Simulation summary

HSE predicts that H_i near the Al$_{2}$O$_{3}$/In$_{0.5}$Ga$_{0.5}$As(110) interface (8.0 Å into the In0.5Ga0.5As from interface 2, the lower (110) face of In0.5Ga0.5As against Al2O3, bonded to 1 As at charge +1, bonded to 1 Ga at charge -1) (remark: one site in one model; its depth differs with its charge; this method missed its lab check) has an effective correlation energy U (charge 0) of -0.83 eV. r²SCAN predicts that interstitial O near the interfaces of the Si(110)/SiO$_{2}$/HfO$_{2}$ stack (1.1 Å into the amorphous HfO2 from interface 3, the second interface of SiO2 with HfO2, bonded to 3 Hf + 1 O at charge 0, bonded to 2 Hf at charge -2) (remark: one site in one model; its depth differs with its charge; the same calculation in HSE06 missed its lab check) has an effective correlation energy U (charge -1) of 0.06 eV. r²SCAN predicts that a near-interface Si vacancy at nitrided SiO$_{2}$ on the polar faces of 4H-SiC (3.2 Å into the 4H-SiC from interface 1, the Si face, (0001), of 4H-SiC against nitrided SiO2, at a site bonded to 4 C) (remark: one site in one model; the same calculation in HSE06 missed its lab check) has an effective correlation energy U (charge -2) of 0.70 eV and an effective correlation energy U (charge -3) of 0.47 eV. HISS predicts that an O vacancy near the interface of orthorhombic Hf0.5Zr0.5O2(100) on amorphous Al2O3 (2.3 Å into the amorphous Al2O3 from interface 1, at a site bonded to 3 Al) (remark: one site in one model; a lower structure may be missing; the same calculation in HSE06 missed its lab check) has an effective correlation energy U (charge +1) of -1.00 eV. TASK gives a Ga vacancy near the GaAs(110)/HfO$_{2}$ interface (3.3 Å into the GaAs from interface 2, the lower (110) face of GaAs against HfO2, at a site bonded to 4 As) (remark: one site in one model; the defect moves or rebonds away from this site; a broken-symmetry spin state; the same calculation in HSE06 missed its lab check) an effective correlation energy U (charge 0) of -0.54 eV. r²SCAN predicts that O_i near the HfO$_{2}$/GaN(0001) interface (5.4 Å into the GaN from interface 2, the N face, (000-1), of GaN against HfO2, bonded to 4 Ga at charge +2, bonded to 2 Ga + 1 N at charge 0) (remark: one site in one model; includes a wider rearrangement of the stack; the defect moves or rebonds away from this site; the same calculation in HSE06 missed its lab check) has an effective correlation energy U (charge +1) of -0.19 eV. r²SCAN predicts that V_N near the interfaces of SiO$_{2}$ on polar-terminated Al$_{0.25}$Ga$_{0.75}$N (5.9 Å into the Al0.25Ga0.75N from interface 2, the N face, (000-1), of Al0.25Ga0.75N against SiO2, at a site bonded to 2 Al + 2 Ga) (remark: one site in one model; not converged with the cell's size; an unsure charge correction; the same calculation in HSE06 missed its lab check) has an effective correlation energy U (charge +2) of -0.02 eV and an effective correlation energy U (charge +1) of 2.10 eV.